| compound | space group | case | functional | remark | result |
|---|---|---|---|---|---|
| amorphous In-Zn oxide (In:Zn = 5:1) | - | O atom (bonded to 2 In and 1 Zn; to 3 In and 1 Zn without the defect; 3.85 Å from the defect) at an O vacancy holding two H (charge 0; as two H on metals; the missing O was bonded to 4 In and 1 Zn; nearest metals Zn at 1.7 Å, In at 2.4 Å, In at 2.6 Å, In at 2.7 Å and In at 2.7 Å) | r²SCAN | not checked against measurements; a learned potential made the glass; with the core hole its sign may differ | initial-state O 1s binding energy relative to the average for oxygen in the defect-free film -1.01 eV; defect-induced initial-state shift in the O 1s binding energy of the same atom -0.14 eV |
| Lu3Ir3Ga8 | Immm | r2SCAN structure, axes a < b < c | GGA-PBEsol | - | product of bulk resistivity and electron mean free path for current along a, with constant mean free path 16.0 ×10⁻¹⁶ Ω m²; ρ₀λ product along b (constant mean free path approximation) 18.5 ×10⁻¹⁶ Ω m²; product of bulk resistivity and electron mean free path for current along c, with constant mean free path 31.8 ×10⁻¹⁶ Ω m²; ratio λ/⟨σ⟩ of mean free path to direction-averaged conductivity (constant λ) 20.3 ×10⁻¹⁶ Ω m² |
| gaseous PH2Et | - | name: ethylphosphine | ωB97M-V//ωB97X-D3(BJ) | - | vertical ionisation energy (VIE) 9.47 eV |
| Si(100)-(2×1) with H-Si-Si-H surface dimers (one H per dimer atom) | - | reaction MoOF4 → MoOF3* + F* (opening one of the surface's Si-Si bonds), 1.18 nm² periodic slab model | rev-vdW-DF2//r2SCAN+rVV10 | r2SCAN+rVV10 missed its lab check on barriers; a lower path may exist; a spin crossing wasn't calculated; a structure isn't fully relaxed; an electron probably moves on adsorption | activation energy from the adsorbed state 1.24 eV |
| gas-phase reaction Sc(guan)3 → Sc(guan)2 + guan | - | guan: N,N'-diisopropyl-2-dimethylamidoguanidinato | PBE0-D3(BJ) | - | length of the Sc-N bond to the dissociating ligand before dissociation 2.214 Å; Wiberg-Mayer bond order to the leaving group (total) 0.84; total Bader charge of the departing ligand in the reactant complex -0.70 e; electronic bond dissociation energy without fragment relaxation 552 kJ/mol |
| Mg3Au | P63/mmc | r2SCAN structure | PBEsol + Boltzmann transport with a constant mean free path | the same calculation in r2SCAN missed its lab check | ordinary low-field Hall coefficient R_H for B ∥ a at 295 K (negative for electrons) 2.91 ×10⁻¹⁰ m³/C; low-field ordinary Hall coefficient R_H at 295 K for B ∥ c 1.21 ×10⁻¹⁰ m³/C; direction-averaged ordinary low-field Hall coefficient R_H at 295 K (negative for electrons) 2.34 ×10⁻¹⁰ m³/C |
| MoI3/Mo(321) adsorption system | - | - | rev-vdW-DF2 | this method missed its lab check on binding energies; a bond is so stretched that an adsorbate may be little more than its pieces; some starts fell apart, so it may be short-lived | adsorption free energy in the harmonic approximation at 200 °C and 10 Pa -6.84 eV; adsorption free energy in the harmonic approximation at 300 °C and 10 Pa -6.55 eV; adsorption free energy in the harmonic approximation at 400 °C and 10 Pa -6.26 eV |
| free pair of neutral chromium and strontium atoms | - | lowest-lying state found, unrestricted orbitals | scalar-relativistic PBE0 | unlike r2SCAN's | net number of unpaired electrons at 1.2 Å 2; net number of unpaired electrons at 1.3 Å 2; net number of unpaired electrons at 1.4 Å 2; net number of unpaired electrons at 1.5 Å 2; net number of unpaired electrons at 1.6 Å 2; net number of unpaired electrons at 2.2 Å 6 |
| O-vacancy defect near the interface of an amorphous Al2O3 film on amorphous InGaZn4O7 | - | 2.2 Å into the amorphous InGaZn4O7 from interface 1, total charge +2, reaction: H in the O vacancy + H on a nearby anion → the vacancy + H2 | HISS + transition-state theory with a kT/h prefactor | one path at one site in one model; the reactants have a lower arrangement; not checked against measurements | log10(k_f/s⁻¹) with zero-point energy correction at 125 °C -3.6; log10(k_f/s⁻¹) with zero-point energy correction at 400 °C 3.4 |
| interstitial molecular O2 in low-density amorphous InGaZnO4 (ρ = 5.53 g/cm³) | - | charge 0, as a triplet O2 molecule, with O bonded to no metal, and O bonded to Zn at 2.38 Å | r²SCAN | a learned potential made the glass | O–O bond length 1.217 Å; highest harmonic vibrational frequency of the defect atoms (host fixed) 1488 cm-1; mean Bader atomic charge Q_B of the specified O atoms -0.08 e |
| Si–O bond cleavage in SiH2(OSiH3)–OSiH3 (hydrogen silsesquioxane cluster model) by F⁻ in aqueous solution | - | 3 additional explicit H₂O, etchant at 1 mol L⁻¹, associative reaction path | ωB97M-V/C-PCM//B3LYP-D4 | this method missed its lab check | free energy of the pre-reaction complex with respect to the isolated reactants at 25 °C 49.0 kJ/mol; Gibbs free energy change for forming the intermediate adduct from the separated reactants at 25 °C 18.6 kJ/mol; ΔG of the product complex vs. separated reactants (25 °C) 31.8 kJ/mol |
| a regular Si-Si bond near the interface of SiO2 on relaxed Si0.25Ge0.75(001) | - | 0.7 Å into the Si0.25Ge0.75 from interface 2, total charge 0, reaction: Si-Si + H2 → Si-H + H-Si | HSE | one path at one site in one model; a route with other bond changes is lower; not checked against measurements | energy at the top of the minimum-energy path relative to the unreacted neutral site and isolated H2 3.10 eV |
| wurtzite Zn0.67Mg0.33O with Ce on 2.08% of the cation sites and compensating vacancies on 2.08% of the cation sites | - | stress-free, one quasi-random Zn30Mg16CeO48 cell | HSE | not checked against measurements | electromechanical coupling factor kt² 11.1 % |
| the gas-phase ion-pair formation e⁻ + CHFBr → CFBr⁺ + H⁻ + e⁻ | - | - | CCSD(T)//ωB97X-D3(BJ) | not checked against measurements | reaction threshold energy from thermochemistry at 0 K 12.35 eV |
| adsorbed WF6 on a bare monoclinic ZrO2 (-111) surface | - | not dissociated, surface concentration 0.75E14 cm-2 | rev-vdW-DF2//r2SCAN+rVV10 | not checked against measurements; at best metastable, as a reacted form is lower in r2SCAN+rVV10 | energy of adsorption, negative when adsorption is favorable -2.03 eV |
| bare W(110) | - | reaction SiH(NMe2)3 → Si(NMe2)3* + H* (SiH(NMe2)3 = tris(dimethylamino)silane) at a full inhibitor layer of butanethiol (bound by BuSH → C4H9* + S* + ½ H2; 2.7 per nm²), 1.48 nm² cell | r2SCAN+rVV10 | - | Bader partial charge on the reacting W atom in the transition-state structure 0.28 e; Bader partial charge on the reacting Si atom in the transition-state structure 2.85 e; Bader partial charge on the reacting H atom in the transition-state structure -0.43 e |
| gas-phase dissociative ionization e⁻ + SnMe3(CH2SiMe3) → SnMe3 + CH2SiMe3⁺ (rearranged) + 2 e⁻ | - | - | PBE0-D3(BJ)//ωB97X-D3(BJ) | not checked against measurements | reaction threshold energy from thermochemistry at 0 K 9.32 eV |
| In-Ga-Zn oxide (amorphous, 3:1:1 metal atomic ratio) | - | Zn atom (bonded to 4 O; 2.37 Å from the defect) at interstitial H (charge -1; as a hydroxyl; nearest metals Zn at 2.3 Å, Zn at 2.4 Å, Ga at 2.5 Å, Ga at 2.6 Å and In at 2.6 Å) | LAK on r2SCAN geometries | such values missed their lab check; a learned potential made the glass; it may ionize in a larger cell; metals trap two of the electrons, and in HSE06 such forms are almost never as stable as charge +1 | ⁶⁷Zn NMR quadrupolar coupling parameter C_Q 33.7 MHz |
| Ta(NH2)(HI)I* dissociation into Ta(NH2)I* + HI* on the nitrogen-terminated (10-11) surface of ε-TaN | - | - | harmonic transition-state theory on RPBE//rev-vdW-DF2 | only an estimate, as no saddle converged | log10 k_f(200 °C) in s⁻¹ 9.4; log10 k_f(300 °C) in s⁻¹ 10.0; log10 k_f(400 °C) in s⁻¹ 10.4; log10 of the backward rate constant in site⁻¹ s⁻¹ at 300 °C and unit coverages 5.6 |
| a shorted capacitor of polar (Pca21) HfO2 (001) between Ru(0001) electrodes | - | 8 cation planes thick, hcp Ru strained to fit the film, abrupt single-domain model, polarization counted from cubic fluorite, at the interface that the polarization points away from | r2SCAN+rVV10 | not checked against measurements; the electrode is strained by up to 6.4% | interlayer spacing between the last cation layer of the film and the first electrode layer 3.03 Å; buckling of the interfacial electrode plane 0.16 Å; Bader charge per unit area of the electrode half nearer the interface 1.95 e/nm²; mean O Bader charge (outermost O sites of the film) -1.20 e; maximum O–cation rumpling at the film's termination (positive for O outward) 1.31 Å |
| the gas-phase silylation TiI4 + SiH2Cl2 → Ti(SiHCl2)I3 + HI | - | - | ωB97X-D3(BJ) | - | d(Ti-I) for the reacting bond of reactant 1 2.49 Å; Mayer bond order (MBO) of the reactive Ti–I bond in the first reactant 1.33; net charge on the Ti atom in reactant 1 by Hirshfeld partitioning 0.17 e; r(H-Si) for the reacting bond of reactant 2 1.47 Å; H–Si Mayer bond order in the second reactant (reacting bond) 0.94 |
| zirconium silicate | I41/amd | Si-site vacancy, charge -1, spin 1/2, about C1 symmetry, nucleus: O with 1 O at 1.31 Å and 2 Zr at 2.20 to 2.32 Å, 1.31 Å from the atom with the most spin | PBEsol on HSE06 geometries | the state is in doubt | isotropic ¹⁷O hyperfine constant A_iso -11.6 MHz; b(¹⁷O) in A∥ = a + 2b -50.0 MHz; e²qQ/h for ¹⁷O -12.7 MHz; atomic spin population (Voronoi partitioning) 0.296 electrons |
| ordered Hf0.5Zr0.5O2 | Pc | F at the O position, polar o-phase, (001) planes stacked Hf/Zr/Hf/Zr, q = +1, O site with 2 × d(Hf–O) of 2.04–2.13 Å and 1 × d(Zr–O) of 2.17 Å | r²SCAN | such values missed their lab check | initial-state O 1s BE shift vs. pristine bulk (one atom, 2.5 Å from defect center) 0.25 eV; initial-state O 1s BE shift vs. pristine bulk (one atom, 2.6 Å from defect center) 0.21 eV; initial-state chemical shift of the O 1s binding energy with respect to the defect-free host, averaged over 3 atoms located 2.7 Å from the center of the defect 0.19 eV; O 1s binding energy shift from the defect-free crystal in the initial-state approximation, for one atom 2.8 Å from the defect centre (lower value of 2 site types at this distance) 0.15 eV; initial-state O 1s core-level binding energy shift relative to the pristine crystal for an atom 2.8 Å from the defect center (higher value of 2 inequivalent site types at that distance) 0.21 eV; initial-state O 1s BE shift vs. pristine bulk (one atom, 2.9 Å from defect center) 0.15 eV |
| amorphous indium-gallium oxide (3:1 In:Ga) | - | metal with a share of the trapped electrons at interstitial H (charge -1; with two electrons trapped on metals) | LAK ΔSCF on r2SCAN geometries | not checked against measurements; a learned potential made the glass; most sites may ionize in a larger cell; some sites aren't minima in HSE06; some sites include a lasting rearrangement of the glass; most sites are probably less stable than at charge +1 | 1σ spread of the In 3d core-level binding-energy shift over 25 sites where that atom is In 0.26 eV |